Simulation summary

We ran DFT (r2SCAN) on Mg3Sn2O7 [Cmc21] and found that its electron density-of-states effective mass is 0.33 m_0, its conduction band effective density of states Nc at room temperature is 4.7e+18 cm^-3, its energy separation to the next conduction band is 2.03 eV, its effective mass of a hole (m*h) is 7.0 m_0, its valence-band density-of-states effective mass is 13 m_0 and its Nv at room temperature is 1.1e+21 cm^-3.
When Ag2TcI6 [R-3] is calculated with r2SCAN+rVV10, the electron density-of-states effective mass is 3.3 m_0, the conduction band effective density of states Nc at room temperature is 1.5e+20 cm^-3, the spacing of the two lowest conduction bands in the spin channel of the CBM is 0.06 eV, the effective mass of a hole (m*h) is 1.7 m_0, the valence-band density-of-states effective mass is 3.5 m_0 and the Nv at room temperature is 1.6e+20 cm^-3.